DFT results

According to HSE06, an O vacancy in a stack of amorphous HfO2 between TaN(001) electrodes (1.9 Å from the electrode's outer plane at interface 2, at a site bonded to 2 Hf + 1 Ta, 8.0×10¹³ per cm²) (remark: one site in one model; the defect moves or rebonds away from this site; includes a wider rearrangement of the stack; not checked against measurements) has an E^f at E_F of the metal electrode, vs. O2 molecules of 5.35 eV, a scavenging energy for moving this site's O to an interstitial site inside the electrode (negative = favourable) of 4.82 eV, an energy change on transferring O from this site to a pre-existing N vacancy in the gate metal (negative if favorable) of 3.82 eV and a ΔE for O transfer from this site to the nearest interface (negative = exothermic) of 1.21 eV.
At the HSE06-D3(BJ)//r²SCAN+rVV10 level, the reaction H2 → H* + H* (dissociative adsorption) on clean a-InGaZnO4 slab (1.16 nm² supercell) (remark: r2SCAN+rVV10 missed its lab check on barriers; a product with both H on O may be much lower; one patch of a glass that a learned potential made) shows a reverse activation barrier E_a,r of 0.63 eV.
According to r²SCAN+rVV10, three-coordinated Si defect (2 × Si, 1 × O neighbors) near the interface of Si(001) with HfSiO4 (0.6 Å into the Si from interface 2, the lower (001) face of Si against HfSiO4, total charge 0, reaction: Si• + H2 → Si-H + H) (remark: one path at one site in one model; the released atom ends up bonded, not free; the same calculation in HSE06 missed its lab check) has a relative energy of the initial state (zero: separated neutral dangling bond and H2 gas molecule) of 0.00 eV, an apparent reaction barrier measured from the isolated neutral dangling bond and gaseous H2 of 0.74 eV, an energy of the final state with respect to the neutral dangling bond plus free H2 of -0.35 eV and a reaction energy ΔE_r with non-interacting reactants and non-interacting products of 1.14 eV.
At the PBEsol level, anatase TiO2 with 1 Te for Ti in 16 formula units (stress-free, space group P-4m2, the ideal anatase cell's axes a ≤ b) (remark: the same calculation in PBEsol on the r2SCAN+rVV10 structure missed its lab check; functionals give different space groups; the gap is narrow, which makes responses unsure) shows an a-axis high-frequency permittivity ε_∞ of 7.44, a b-axis optical permittivity of 7.44 and an optical-frequency dielectric constant for E ∥ c of 6.66.
According to r²SCAN-D4//ωB97X-D3(BJ), the reactant complex of the gas-phase reaction MoH2Cp2 + SiH3NHSiH3 → MoH(N(SiH3)2)Cp2 + H2 (singlet; second reactant: a molecular model of an imide bridge; surface modeled: silicon nitride) (remark: not checked against measurements) has a 298 K enthalpy referenced to the isolated reactants of -29.0 kJ mol⁻¹.
At the HSE06 (partly with r²SCAN force constants) + T-matrix and Boltzmann transport level, Ta on C's site in 3C-SiC (space group F-43m) (charge +1, Ta relaxed off the site, no free-carrier scattering, 1e20 defects/cm³) (remark: the same calculation in r2SCAN missed its lab check on dopants that give free carriers; the defect's scattering is probably a little low; from a small supercell, whose images affect the defect strongly) shows a mean phonon-defect scattering rate τ⁻¹ at 2 THz from the force-constant perturbation V_K alone of 0.33 ns⁻¹, a mean phonon-defect scattering rate τ⁻¹ at 3 THz from the force-constant perturbation V_K alone of 2.0 ns⁻¹, a mean phonon-defect scattering rate τ⁻¹ at 4 THz from the force-constant perturbation V_K alone of 8.0 ns⁻¹, a mean phonon-defect scattering rate τ⁻¹ at 6 THz from the force-constant perturbation V_K alone of 130 ns⁻¹, a mean phonon-defect scattering rate τ⁻¹ at 8 THz from the force-constant perturbation V_K alone of 220 ns⁻¹ and a mean phonon-defect scattering rate τ⁻¹ at 12 THz from the force-constant perturbation V_K alone of 140 ns⁻¹.
At the r²SCAN+rVV10 level, the reaction Ge2H6(g) → GeH3* + GeH3* (dissociative adsorption; the two halves go to facing atoms of two dimer rows) at whichever two nearby dimer atoms give the lowest path (bare Si and bare Si) on clean Si(001)-2×1 at an in-plane strain of +3.0% (2.51 nm² surface cell) (remark: not checked against measurements; the path was followed in a higher electronic state) shows a reaction energy from separated reactants to product of -2.53 eV.
According to r²SCAN+rVV10, a self-supporting (010)-cut sheet of orthorhombic HfO2 (polar space group Pmn2_1, No. 31) made up of 5 layers of cations (hkl relative to a 3.4 Å × 5.1 Å × 3.8 Å cell, unpassivated) (remark: not checked against measurements) has a mean Bader charge of the cations in cation layer 1 from the higher-vacuum-level face of 2.60 e, a mean Bader charge of the cations in cation layer 2 from the higher-vacuum-level face of 2.65 e, a mean Bader charge of the cations in cation layer 3 from the higher-vacuum-level face of 2.65 e, a mean Bader charge of the cations in cation layer 4 from the higher-vacuum-level face of 2.64 e and a mean Bader charge of the cations in cation layer 5 from the higher-vacuum-level face of 2.55 e.
At the rev-vdW-DF2 level, the reaction RuO(dmpd)* → Ru(dmpd)* + O* on Ru(10-15) (dmpd: 2,4-dimethylpentadienyl) (remark: the barrier may be too low, as DFT didn't follow the whole path) shows a Ru-O bond length in the transition state (breaking bond) of 2.40 Å, a magnitude of the TS imaginary frequency with the slab atoms held fixed of 145 cm^-1, a total net Bader charge of the adsorbed species in the TS geometry of -1.03 e and an E_ZPE(TS) − E_ZPE(IS) of -0.03 eV.
At the r²SCAN with HSE06 band edges level, Cu-site K (K_Cu) in Cu2O (cuprous oxide) (space group Pn-3m) (growth conditions chosen to minimise the dopant's formation energy, chemical potentials of -1.73 eV (K) and 0 eV (Cu) referenced to the elements) (remark: not converged with the cell's size; not checked against measurements) shows an energy of formation for net charge 0 with the electron chemical potential at the VBM of 0.92 eV and an energy of defect formation with the Fermi level at the gap centre of 0.92 eV.
According to HSE06 on r²SCAN geometries, a Ga atom (bonded to 4 O at 1.81 to 1.90 Å) in amorphous In-Ga-Zn oxide (In:Ga:Zn = 1:3:6) (defect-free, quenched sample 1) (remark: such values missed their lab check; a learned potential made the glass) has a nuclear quadrupole coupling constant C_Q of ⁷¹Ga of -19.9 MHz.
According to r²SCAN molecular dynamics, one impact of a neutral 14.3 eV Xe atom on bare Pt(111) surface (polar angle of incidence 45°, impact parameters of 1.37 Å and 0.74 Å with respect to two first-layer Pt atoms, surface temperature 0 K, depth counted downward from the top host atom) (remark: one trajectory, not a mean) has a r(projectile–nearest atom) at t = 1.3 fs of 4.44 Å, a r(projectile–nearest atom) at t = 16.5 fs of 4.00 Å, a r(projectile–nearest atom) at t = 30.6 fs of 3.68 Å, a r(projectile–nearest atom) at t = 44.8 fs of 3.22 Å, a r(projectile–nearest atom) at t = 59 fs of 2.65 Å and a r(projectile–nearest atom) at t = 73.7 fs of 2.15 Å.